- rhombohedral In2 Se5 Zn2 (#160): r²SCAN+rVV10 net magnetization 0.00 Bohr magnetons per atom
- ferroelectric lithium tantalate: DFT-r2SCAN depth of the electron polaron state below the conduction band minimum 0.90 eV, electron self-trapping energy 0.18 eV, Ta-centered electron polaron level depth 0.90 eV
- tetragonal tungsten disilicide (#139), temperature: 1600: PET-MAD thermal expansion anisotropy (α_max − α_min along the cell axes) from 300 K to 1600 K in MD with a universal potential 4.6 ppm/°C
- tetragonal S1 Se3 Zn4 (#121): r²SCAN+rVV10 mean atomic volume 21.6 A^3/atom
- tetragonal Fe2 Ge1 Si1 (#123), (0 0 1) facet, spin polarization neglected: DFT-r2SCAN electron work function 4.55 eV
- orthorhombic Hf1 Se5 (#63): r²SCAN+rVV10 mean atomic volume 26.0 A^3/atom
- Li4Ti5V3O16 (Cm): r²SCAN+U theoretical energy band gap 0.66 eV
- mullite-type YMn2O5: DFT-r2SCAN theoretical energy band gap 1.46 eV [lab value: optical gap 1.21 eV]
- orthorhombic Ge1 Te4 Zr1 (#36): r²SCAN, over all directions CBM effective mass 0.39 m_0
- rhombohedral Cr1 N16 Pt7 (#148): DFT-r2SCAN calculated density 12.17 g/cm³, E_compound − E_competing phases 378 meV atom⁻¹, cohesive energy per atom 4.70 eV/atom, N(E_F) 0.18 per eV per atom
- Fe2Co2Al (I4/mmm), (110) surface: RPBE RPBE-calculated hydrogen adsorption energy ΔE_H* -0.41 eV, RPBE adsorption energy of OH -0.39 eV, RPBE adsorption energy difference ΔE_H − ΔE_OH -0.02 eV
- rhombohedral La4 O12 Ti3 (#148), (0001) facet, atoms: as cut: r²SCAN+rVV10 semilocal ionization energy 4.13 eV, electron affinity χ from a semilocal functional 0.71 eV